Computed values

Within rev-vdW-DF2, CCH2CH2CCCH2CHC adsorbed on Ir(211) precovered with 3.7 O per nm² (1.09 nm² cell) (remark: the layer rearranges into a higher form than its reference, and a lower one may exist) is found to have a d(C_ads–Ir_surf), shortest of 1.99 Å and a longest C-C bond length in the adsorbate of 1.58 Å.